According to r2SCAN+rVV10//rev-vdW-DF2, the dissociation of adsorbed CH₃CH₂I into C₂H₅* and I* on Ru(0001) bearing 1.3 1,5-cyclooctadiene per nm² (1.59 nm² cell, cod: 1,5-cyclooctadiene) (remark: the same calculation in rev-vdW-DF2 missed its lab check on clean surfaces' barriers; the clean surface's cell may differ in width; further bonds break past the saddle) has a difference in gas-referenced transition-state energy between the covered and clean surfaces (covered − clean) of 0.23 eV.

According to HSE06-D3//r2SCAN+rVV10, BCl3 adsorbed on GaAs(110), with one OH on each top Ga and one H on each top As (coverage 0.74 per nm², reacted: split into BOHCl2 (with OH from the surface, unbound) and Cl (on Ga), 1 B-Cl bond opened) (remark: not checked against measurements; the surface is metastable, as it has a lower form; other products may be lower) has an energy of reactive adsorption from the gas phase, negative for exothermic adsorption of -2.41 eV.

At the HISS level, a vacancy on an O site with H incorporated, near the interface of Al₂O₃ on 4H-SiC(0001) (0.8 Å into a-Al₂O₃ from interface 1 (a-Al₂O₃ on Si-face (0001) 4H-SiC)) (remark: one site in one model; includes a wider rearrangement of the stack; the same calculation in HSE06 missed its lab check) shows a (+1/-1) charge transition level above the VBM of 4H-SiC of 3.17 eV.

According to r2SCAN on r2SCAN+rVV10 geometries, a surface Al atom (bonded to 3 O and Cl, and to O of the adsorbate; 1.9 Å below the adsorbate-free surface's top heavy atom; one of 2 alike) beside the adsorbed product of the step O-H* + Ti(OiPr)4 → O-Ti(OiPr)3* + iPrOH on chlorinated α-Al₂O₃(0001) surface with 5.1 nm⁻² terminal Cl and 5.1 nm⁻² bridging OH (areal coverage of 0.73 per square nanometer) (remark: the product may have lower forms) has a ground-state Bader charge of Al of 2.48 e, a Bader atomic charge q(Al) in the core-hole final state, hole charge counted of 2.86 e and a CLS_max − CLS_min for Al 2p3/2 over like atoms (initial state) of 0.11 eV.

At the DD-RSH-CAM level, a P-on-Ti substitution (PTi) in tetragonal BaTiO₃ (remark: the perfect host is probably unstable at 0 K; this method missed its lab check) shows a (+1/0) defect level below the bottom of the conduction band of 0.38 eV.

According to PBEsol on r2SCAN geometries, vacancy-mediated Os diffusion in NbAl₃ [I4/mmm] (substitutional on the Al site, paired with V_Al) (remark: not checked against measurements; activation energies built on it missed their lab check) has a barrier to migration parallel to the (001) plane of 1.25 eV, an upper bound on the barrier to 3D long-range migration, E_m of 1.59 eV and a peak energy of the highest impurity–vacancy exchange step, measured from the most strongly bound impurity–vacancy pair of 1.25 eV.

According to DD-r2SCAN, a Fe-on-Al substitution (FeAl) in AlN (net magnetization 5 μB (q = 0), 4 μB (q = -1)) (remark: such barriers missed their lab check, and real ones can be far lower) has a classical electron capture barrier at charge 0 from the configuration coordinate diagram of 1.55 eV and a Marcus barrier for conduction-band electron capture by the 0 charge state of 1.33 eV.

At the r2SCAN+rVV10//rev-vdW-DF2 level, the reaction Ni(Me-amd)2* → Ni(Me-amd)* + Me-amd* on Al/Ni-terminated NiAl(110) precovered with 12.2 Al per nm² (1.64 nm² cell, Me-amd: N,N'-dimethylacetamidinate) (remark: the same calculation in rev-vdW-DF2 missed its lab check on clean surfaces' barriers; the barrier may be far too high, as the top wasn't joined to the reactant; no saddle, as the path falls straight to the products; further bonds break past the saddle) shows a maximum energy along the proposed reaction path, relative to the gas-phase reactant of -4.48 eV.